Simulation summary

* Zn5Se3Te2 in Imm2, -1% uniaxial strain along [001]: r2SCAN meta-GGA mh* (harmonic average over directions) 0.407 m₀, energy relative to the unstrained structure 0.410 meV per atom, applied uniaxial stress (σ > 0 for tension) -0.491 GPa
* In2GaAlN4 in Cm, +2.25% uniaxial strain along [100], other dimensions held: DFT (PBE) mh* (harmonic average over directions) 0.245 m₀, energy relative to the unstrained structure 5.059 meV per atom, applied uniaxial stress (σ > 0 for tension) 5.455 GPa